DFT results

r2SCAN run on zirconium bromide (ZrBr2) (R3m) finished: holes' distance to the next band at their edge = 3.00 eV, electrons' least distance to the next band, among the states near their edge = 0.72 eV, holes' least distance to the next band, among the states near their edge = 3.00 eV, mean mass of the heavier carrier in r2SCAN = 0.69 mₑ, contrast between the electrons' and the holes' directions in r2SCAN = 10.6
r2SCAN+U run on magnesium aluminum chromium oxide (MgAlCrO4) (Imma) finished: calculated least direct gap = 3.72 eV